crystal & space group & system & method & remark & result & experimental value \\
\hline
GaAl$_2$P$_3$ (11-20) surface & P3m1, trigonal & d$_{slab}$ = 3.8 Å & GGA-PBEsol & - & ionization energy 5.79 eV & - \\
stishovite (SiO2) & P42/mnm & (100) surface, 4.2 Å film & vdW-DF-cx & doubtful: it includes the strain energy of another functional's geometry & surface energy 1.51 J/m² & SiO2 (amorphous): mean surface energy 0.27 J/m² (surface enthalpy) \\
Sc$_2$InGaSi$_4$O$_{14}$ & C2, monoclinic & - & r²SCAN & doubtful: it includes the strain energy of another functional's geometry & energy of mixing from ScInSi2O7 and ScGaSi2O7 in the C2 structure 7.759 meV/atom & - \\
TiTaS$_2$Te$_2$ & C2/m, monoclinic & - & r2SCAN+rVV10 & - & density of states within about 0.2 eV of the Fermi level 0.528 states/eV per atom & - \\